Simulation summary

* wurtzite Al0.86Sc0.14N(0001) capacitor with Mo-terminated MoN(0001) electrodes under short-circuit boundary conditions, 8 cation monolayers, alloy ordered with zigzag chains of the minor cation, misfit taken up by straining the NiAs-type MoN, atomically abrupt interfaces, no domain walls: LDA on r2SCAN+rVV10 geometries (remark: the same calculation in HSE06 missed its lab check) n-type Schottky barrier with polarisation pointing away from the interface 1.18 eV, electron Schottky barrier height with polarization pointing toward the interface 1.73 eV, hole barrier Φh at the interface with negative bound polarization charge 2.17 eV, φBp at the interface where P points from the film into the electrode 1.62 eV
* ZrSiO4 (I41/amd), Be on Si's site: r2SCAN with HSE06 band edges highest stable defect charge state 1 e, lower limit of the stable charge states -2 e
* HfO2 (Pca2_1), (Si_Hf + H_i) complex, charge 0, spin 1/2, about C1 symmetry, nucleus: Hf with 7 O at 2.09 to 2.28 Å, 3.29 Å from the atom with the most spin: HSE06 (remark: this charge is never the stable one; the electron may be partly the host's own) spin-up minus spin-down electron count in the atom's Voronoi cell 0.004 electrons, atomic d spin population ρd (PAW sphere) 0.003 electrons
* HfO2 layer on the (0001) surface of GaN, O atom (bonded to 1 Ga at 1.97 Å and 2 Hf at 2.05 to 2.11 Å; 2.3 Å from the defect's centre; 1.0 Å into the amorphous HfO2 from the interface at the Ga face (0001) of GaN) at an O vacancy (charge +2; 2.5 Å into the amorphous HfO2 from the interface at the Ga face (0001) of GaN) in a stack: HSE06 ΔSCF (remark: atoms' shifts narrowly missed their lab check; one small model of the interface) XPS binding-energy shift of O 1s from the same atom's defect-free value 0.73 eV
* Ir(111)-(2×2) with 0.25 ML of O in fcc sites, Cl atom (bonded to Ga, and to Ir of the surface) of intact adsorbed GaCl3, adsorbate coverage of 0.98 per nm²: r2SCAN ΔSCF on r2SCAN+rVV10 geometries (remark: its lab check passed, but had no case like this; at best metastable, as a reacted form is lower) BE(Cl 2p3/2) relative to the Fermi edge with single-line experimental calibration 198.51 eV
* O vacancy in the interface region of SiO2 on Si(001), model 3, 0.1 Å into the amorphous SiO2 from interface 1, total charge +1, reaction: Si-H-Si → Si-Si + H on a nearby anion: HSE06 (remark: one path at one site in one model; not checked against measurements) EFS − EIS 0.68 eV
* hexagonal La2O3 (P-3m1), Ti on La's site, net spin 1 μB at charge 0 and 0 μB at charge -1, in a metastable form at charge 0: DD-r2SCAN (remark: the spin is unsure; a lower electronic state was found; such values missed their lab check) vertical photoionization energy for electron emission from charge state -1 2.08 eV
* a-In–Ga–Zn–O with cation ratio In:Ga:Zn = 5:1:3, O atom (bonded to 2 In and 1 Zn; to 2 In and 2 Zn without the defect; 2.77 Å from the defect) at interstitial H (charge +1; as a hydroxyl; nearest metals Zn at 2.4 Å, Zn at 2.5 Å, Zn at 2.5 Å, In at 2.6 Å and In at 2.7 Å): LAK on r2SCAN geometries (remark: such values missed their lab check; a learned potential made the glass; the structure isn't a minimum in HSE06; includes a lasting rearrangement of the glass) ¹⁷O quadrupole coupling C_Q (eQV_zz/h) 4.06 MHz
* aqueous cleavage of the Sn-O bond of Sn(OH)3-OGa(OH)2(H2O) (a cluster model of an oxide of In, Ga, Zn or Sn, such as IGZO or ITO) by water, neat H₂O, hydrolytic route, 3 added explicit H₂O: ωB97M-V/SMD//B3LYP-D4 (remark: this method missed its lab check; includes the metal's uptake of water; the metal may hold too few waters; forms with a further bridge, which can be much lower, were left out) electronic energy of the post-reaction complex with respect to the separated reactants -115.4 kJ/mol
* bare Rh(111) surface, ordered monolayer of the thiol C6H5F9S (R-SH → RS* + ½ H2, R = 1H,1H,2H,2H-perfluorohexyl), areal density 2.68 nm⁻², 1-molecule supercell: BEEF-vdW on rev-vdW-DF2 geometries (remark: not checked against measurements) per-molecule reaction energy ΔEr (from the uncoated surface and gaseous reactant, ΔEr < 0 favorable) -2.02 eV, substrate workfunction (WF) before SAM deposition 5.36 eV
* zinc-blende GaP (F-43m), Cd on Ga's site next to O on P's site, charge 0, C3v symmetry: HSE06 at r2SCAN's lattice mean O–Ga distance over 3 neighbors of the defect O atom in a 64-site cell with one k-point 2.055 angstrom
* oxygen vacancy with adjacent nitrogen substitution (2 N for 2 O) close to the interface of amorphous SiO2 on amorphous InGaZnO4 (model 2), in the amorphous InGaZnO4, 0.5 Å away from interface 2: TASK (remark: one site in one model; the glass itself may hold the carrier; involves a charge at which two N have bonded as N2 or its anion; the defect moves or rebonds away from this site; a nearby site is lower; a lower state of another sort isn't counted; includes a wider rearrangement of the stack; an unsure charge correction; the same calculation in HSE06 missed its lab check) +5/+3 CTL referenced to the VBM of amorphous InGaZnO4 0.43 eV
* clean Cu(111) surface, C atom (bonded to 3 H and C; 6.6 Å above the adsorbate-free surface's top heavy atom) of intact adsorbed Si(OEt)4, adsorbate coverage of 0.67 per nm²: r2SCAN on r2SCAN+rVV10 geometries (remark: a charge-transfer final state, so the main line may lie higher) Bader charge of C with the core hole (hole charge included) -1.17 e, number of electrons gained by the adsorbate on core-hole formation from Bader analysis, which overestimates the charge transfer 0.63
* cubic Y2O3, v_Y center, Y sublattice position coordinated by 6 O atoms, mean separation 2.28 Å, total spin magnetization 2 μB (charge state +1), 1 μB (charge state 0): HSE06 + one-dimensional multiphonon theory (remark: the carrier moves to other atoms on the way, and a lower barrier may exist; the host also self-traps holes; such values missed their lab check badly, and real capture can be far faster) σp(T = 300 K) for direct multiphonon capture of a hole at a defect of charge 0 1.1e-14 cm², σp(T = 150 K) for direct multiphonon capture of a hole at a defect of charge 0 1.7e-14 cm², σp(T = 450 K) for direct multiphonon capture of a hole at a defect of charge 0 8.4e-15 cm², direct multiphonon rate coefficient for hole capture at T = 300 K into the defect with initial charge q = 0 7.7e-08 cm³/s, local Arrhenius activation energy of the cross-section for capturing a hole at charge 0, near 300 K -0.02 eV
* atomic H adsorbed on Al/Sc-terminated Al3Sc(111) precovered with 2.5 Me-amd per nm², 2.03 nm² cell, Me-amd: N,N'-dimethylacetamidinate: RPBE//rev-vdW-DF2 (remark: the same calculation in rev-vdW-DF2 missed its lab check on clean surfaces; the clean surface's cell may differ in width) E_ads − E_ads(clean surface), positive if weaker 0.07 eV
* surface reaction AlH(CH3)2* → Al(CH3)2* + H* on aluminum-terminated RuAl(100) precovered with 2.5 acac/nm², 1.61 nm² cell, acac: acetylacetonate: rev-vdW-DF2 (remark: this method missed its lab check on clean surfaces' barriers; the barrier may be too high, as the path starts above the reactants' lowest state; the layer rearranges into a higher form than its reference, and a lower one may exist; the clean surface's cell may differ in width) ETS(covered) − ETS(clean), both relative to the gas phase 0.99 eV
* TiSi2O6 in the amorphous state, one NH3 molecule, at one cell's bottleneck, in a ring of 1 Ti, 5 Si and 6 O atoms, centred 1.66 Å from the nearest atom of the undisturbed glass, closest contact H to O 1.76 Å: rev-vdW-DF2 on r2SCAN+rVV10 geometries (remark: not checked against measurements; a learned potential made the glass; one of the path's saddles is unconfirmed, so the barrier may be too low; a lower path may be missing) bottleneck energy of the easiest permeation path through the glass, relative to the permeant in vacuum 0.35 eV, activation energy for diffusion, from the most stable site to the top of the easiest path through the glass 1.36 eV
* wz-ZnO with Si and compensating vacancies on 2.08% and 2.08% of the cation lattice sites, respectively, zero stress, single Zn46SiO48 SQS, homogeneous polarization switching via the nonpolar h-BN-like phase: LDA (remark: the same calculation in r2SCAN+rVV10 missed its lab check; real films switch at far lower fields) intrinsic coercive field from the maximum slope of the switching path, forward 19.3 MV/cm, intrinsic coercive field from the maximum slope of the switching path, backward 19.3 MV/cm
* Hf(CpH)(NH2)Cp adsorbed on Hf/N-terminated HfN(100): rev-vdW-DF2 longest C-C bond length in the adsorbate 1.55 angstrom, Hf–N bond length in the adsorbate 2.23 angstrom
* MoO2I2(a) + BH2(a) → MoO2I(a) + BH2I(a) on a Mo(111) surface: rev-vdW-DF2 (remark: this method puts whole depositions too far uphill; a bond is so stretched that an adsorbate may be little more than its pieces; a pose with a barely broken bond is lower) ΔE_rxn (species adsorbed separately) 3.68 eV
* a-In–Ga–Zn–O with cation ratio In:Ga:Zn = 1:3:2, In atom (bonded to 5 O; to 6 O without the defect; 2.15 Å from the defect) at an O vacancy (charge +2; the missing O was bonded to 1 In, 2 Ga and 1 Zn; nearest metals In at 2.1 Å, Zn at 2.3 Å, Ga at 2.4 Å, Ga at 2.4 Å and In at 2.8 Å): LAK on r2SCAN geometries (remark: such values missed their lab check, which had only other elements; a learned potential made the glass) ¹¹⁵In NMR quadrupolar coupling parameter C_Q 227 MHz
* sapphire (Al2O3), (Zn_Al + H_i) complex, charge +1, spin 1/2, about C1 symmetry, nucleus: O with 3 Al at 1.89 to 1.98 Å, with the most spin: DD-PBE0 on HSE06 geometries isotropic ¹⁷O hyperfine constant A_iso -57.4 MHz, ¹⁷O dipolar hyperfine coupling T (A∥ = a_iso + 2T) -120 MHz, e²qQ/h for ¹⁷O -12.9 MHz, spin-up minus spin-down electron count in the atom's Voronoi cell 0.769 electrons
* CHCHCHC* → CCHCHC* + H* on the Al-terminated Ni2Al3(10-11) surface: rev-vdW-DF2 breaking C-H bond distance at the TS 1.67 angstrom, modulus of the imaginary harmonic frequency of the transition structure on a rigid slab 1134 cm⁻¹, net Bader charge on the adsorbate in the activated complex -4.05 e, ZPE correction to the forward barrier -0.19 eV
* pristine MgO (100) facet, C atom (bonded to H, 2 C and Co; one of 5 alike) of intact adsorbed CoCp(CO)2, adsorbate coverage of 0.71 per nm²: r2SCAN on r2SCAN+rVV10 geometries (remark: less sure, as electrons probably drifted into a level that the hole pulls down) Bader charge of C with the core hole (hole charge included) -1.21 e, number of electrons gained by the adsorbate on core-hole formation from Bader analysis, which overestimates the charge transfer 0.12
* O vacancy with added S near the HfO2/Si(001) interface, 0.3 Å inside the amorphous HfO2 layer from interface 1, the top (001) Si face: TASK (remark: one site in one model; one charge is only metastable; the same calculation in HSE06 missed its lab check) (+1/0) charge transition level above the Si VBM -0.22 eV
* N vacancy with added H and F near the interface of Si3N4 on the polar faces of GaN, distance from interface 1 1.4 Å, within GaN, (0001) Ga-face in contact with Si3N4: TASK (remark: one site in one model; shallow levels aren't counted) stable charge state at the VBM of GaN 3 e, q(EF = E_CBM), GaN 1 e
* amorphous InGaZnO4 with 6.9 OH/nm², band of the Al-Cl stretch of Cl bonded to Al (one mode per cell) at the reacting site before the step O-AlCl2* + H2O → O-AlCl(OH)* + HCl (earlier: AlCl3 monomer binds at O-H and loses Cl as HCl), cell area 1.2 nm²: rev-vdW-DF2 (remark: such values missed their lab check in r2SCAN+rVV10; one small patch, and a learned potential made the glass) harmonic frequency 519 cm⁻¹
* zinc-blende GaAs (F-43m), Si on As's site next to a vacancy of As, charge 0, C1 symmetry, local vibrational mode: the highest of 3: PBEsol at r2SCAN's lattice harmonic wavenumber for a supercell of 64 lattice sites with single-k-point sampling 398 cm⁻¹
* amorphous gallium zinc oxide with an atomic Ga:Zn ratio of 2:1, O atom (bonded to 2 Ga and 1 Zn; 2.77 Å from the defect) at interstitial H (charge +1; as a hydroxyl; nearest metals Zn at 2.3 Å, Ga at 2.4 Å, Ga at 2.9 Å, Zn at 3.0 Å and Ga at 3.1 Å): LAK on r2SCAN geometries (remark: such values missed their lab check; a learned potential made the glass; includes a lasting rearrangement of the glass) ¹⁷O quadrupole coupling C_Q (eQV_zz/h) 4.71 MHz
* GaN, Ir_Ga center, charge -1, spin 3/2, about C3v symmetry, nucleus: N with 3 Ga at 1.90 to 1.91 Å and 1 Ir at 2.14 Å, 2.14 Å from the atom with the most spin, mean of 3 alike: HSE06 p-orbital spin population in the atom's PAW sphere 0.088 electrons
* La-doped polar orthorhombic HfO2 (Pca2₁) with La on 6.25% of cation sites and charge-compensating vacancies on 1.56% of O sites, +3% biaxial strain relative to the polar phase's (001) plane, lowest-energy orientation for this phase, one Hf30La2O63 SQS cell: PBEsol (remark: not checked against measurements) shortest pseudocubic lattice parameter 4.962 angstrom, intermediate-length cell edge in the pseudocubic setting 5.195 angstrom, largest pseudocubic lattice parameter 5.417 angstrom
* loss of one H atom from adsorbed CH3CH(CH3)NC(CH)NCH(CH3)CH3 to the Co/Si-terminated CoSi2(110) surface, leaving CH3CH(CH3)NC(C)NCH(CH3)CH3* and H*: harmonic transition-state theory on RPBE//rev-vdW-DF2 log10 of the rate constant of the forward reaction in s⁻¹ at 200 °C 9.5, log10 of the rate constant of the forward reaction in s⁻¹ at 300 °C 10.2, log10 of the rate constant of the forward reaction in s⁻¹ at 400 °C 10.7, common logarithm of the rate constant of the back reaction in s⁻¹ per site, at 300 °C and unit coverages 9.3